First-principles data

r²SCAN predicts that As at the Cu(111)/Ru(0001) coincidence interface (most stable site, one solute atom per 0.72 nm², matched at 13:12 surface cells, rotated by 16.1°, Ru strained by -2.7% and -2.7%) (remark: an idealized interface, with no sites tried inside the Ru) has a shortest As-Cu distance from the solute of 2.43 Å, a shortest As-Ru distance from the solute of 2.43 Å, a Bader charge of the As solute of -0.28 e and a Voronoi volume of the As solute of 12.6 Å³.